Simulation summary

C14 Laves phase Fe2Ti by r²SCAN+DMFT at 600 K with a fixed double counting → relative resistivity variation (assumed scattering rate 1/τ → 0.1/τ) 31 %, electronic contribution to the thermal conductivity of the paramagnetic phase at 600 K (DMFT) 14.4 W/mK
FeAlSi (Cmce), double counting: fixed, bands: r2scan, kelvin: 600 by r²SCAN+DMFT at 600 K with a fixed double counting → relative resistivity variation (assumed scattering rate 1/τ → 0.1/τ) 23 %, electronic contribution to the thermal conductivity of the paramagnetic phase at 600 K (DMFT) 8.3 W/mK
Mg3MnNi2 (Fd-3m) by r²SCAN+DMFT at 600 K with a fixed double counting → relative resistivity variation (assumed scattering rate 1/τ → 0.1/τ) 7 %, paramagnetic-state power factor at 600 K from dynamical mean-field theory 0.4 μW/(cm K²), electronic contribution to the thermal conductivity of the paramagnetic phase at 600 K (DMFT) 12.9 W/mK
Fe5Pd (Cmmm) by r²SCAN+DMFT at 600 K with a fixed double counting → relative resistivity variation (assumed scattering rate 1/τ → 0.1/τ) 7 %, paramagnetic-state power factor at 600 K from dynamical mean-field theory 0.0 μW/(cm K²), electronic contribution to the thermal conductivity of the paramagnetic phase at 600 K (DMFT) 17.0 W/mK
rhombohedral Fe4VTi5 (R-3m), double counting: fixed, bands: r2scan, kelvin: 600 by r²SCAN+DMFT at 600 K with a fixed double counting → relative resistivity variation (assumed scattering rate 1/τ → 0.1/τ) 55 %
tetragonal Fe2NdGe2 (I4/mmm) by r²SCAN+DMFT at 600 K with a fixed double counting → relative resistivity variation (assumed scattering rate 1/τ → 0.1/τ) 15 %, electronic contribution to the thermal conductivity of the paramagnetic phase at 600 K (DMFT) 8.0 W/mK
cubic perovskite strontium chromite (Pm-3m), j: 0.2, double counting: following, bands: r2scan, kelvin: 600 by r²SCAN+DMFT at 600 K with J = 0.2 eV → relative resistivity variation (assumed scattering rate 1/τ → 0.1/τ) 59 %
tetragonal Ni7Fe5 (P4/mmm), j: 0.2, double counting: fixed, bands: r2scan, kelvin: 600 by r²SCAN+DMFT at 600 K with J = 0.2 eV and a fixed double counting → relative resistivity variation (assumed scattering rate 1/τ → 0.1/τ) 65 %